Calculated properties

hydroxylated (001) face of anatase-phase TiO2 bearing 4.7 terminal OH groups per square nanometer, O atom (bonded to H and P; donating an H bond to O; O-P 1.53 Å) of intact adsorbed BuPO3H2, 0.78 nm⁻² coverage
functional: HSE06 ΔSCF on r2SCAN+rVV10 geometries
remark: its lab check passed, but had no case like this; the real surface's full reconstruction is left out
binding energy Eb of the oxygen 1s level with respect to the vacuum level of the surface without adsorbates (calibrated to one measured line): 537.94 eV
O 1s CLS relative to the substrate component: 2.19 eV